| Crystal | Case | Theory | Remark | Reaction energy E_rxn, non-interacting separate adsorbates [eV] |
|---|---|---|---|---|
| Ir(CH₂CHCH₂)₃* dissociation to Ir(CH₂CHCH₂)₂(CH₂CHCH)* + H* at the (111) surface of iridium | - | r2SCAN+rVV10//rev-vdW-DF2 | this method puts whole depositions too far uphill | -3.11 |
| reaction Hhfac* → hfac* + H* on Rh(111) | Hhfac: hexafluoroacetylacetone (enol), hfac: hexafluoroacetylacetonate | RPBE//rev-vdW-DF2 | not checked against measurements | -0.01 |